Task: estimate the DFT (r2SCAN) result for Ti4W in P21/m.
Answer: closest Ti–W contact distance 2.56 Å and shortest Ti–Ti bond length 2.73 Å

Task: estimate the DFT (r2SCAN) result for Ag3Ca4In in Pmm2.
Answer: shortest Ag–Ag bond length 2.88 Å, closest Ag–In contact distance 2.91 Å and closest Ca–Ag contact distance 3.13 Å

Q: What does r2SCAN+rVV10 give for CrNi2Se3 in P21/m?
A: The closest Ni–Se contact distance is 2.31 Å and the closest Cr–Se contact distance is 2.42 Å.

Q: What does r2SCAN+rVV10 give for Br4F6Ta in P21/c?
A: The closest Ta–F contact distance is 1.89 Å and the shortest Br–Br bond length is 2.25 Å.

Task: estimate the DFT (r2SCAN) result for CeCuHSb in P3m1.
Answer: closest Cu–H contact distance 1.64 Å, closest Ce–H contact distance 2.52 Å and closest Cu–Sb contact distance 2.58 Å

Q: What does DFT (r2SCAN) give for CaAu2Al in P63/mmc?
A: The closest Au–Al contact distance is 2.67 Å and the closest Ca–Au contact distance is 3.09 Å.

Task: estimate the DFT (r2SCAN) result for Ir5Ta4Zn in P4/mmm.
Answer: closest Ir–Zn contact distance 2.65 Å and closest Ta–Ir contact distance 2.72 Å

Q: What does DFT (r2SCAN) give for CPRu2Y in Cmcm?
A: The closest Ru–C contact distance is 1.85 Å, the closest Ru–P contact distance is 2.41 Å and the closest Y–C contact distance is 2.62 Å.